First-principles data

formula & symmetry & method & result \\
\hline
Ca$_3$La$_2$Ag$_9$ & C222 & r²SCAN & volume 23.3 Å³/atom \\
AgHgS & C2/m & r2SCAN+rVV10 & hole mass (at 8° from a) 0.47 m_e; hole mass (along b) 0.98 m_e; hole mass (at 8° from the normal to the ab plane) 1.6 m_e \\